Al4PAs2Sb (Pm), Ge substituting for Sb, 1 in 4 by AM05 -> calculated largest gap near EF 0.678 eV, calculated energy gap between occupied and unoccupied states 0.000 eV
tetragonal lead tin sulfide (Pb4SnS5) (#139), (100) slab, d_slab = 8.5 Å by r2SCAN -> electron affinity (EA) 3.24 eV
ZrSiS (P4/nmm), neutral S vacancy, 24-atom cell by LDA -> average outward relaxation of the first-neighbor shell around the defect 0.018 Å, maximum atomic displacement in the host lattice 0.049 Å
orthorhombic ClCsO3 (100) surface (#31), d_slab = 9.8 Å by HSE06@PBE -> calculated Eg^dir 6.710 eV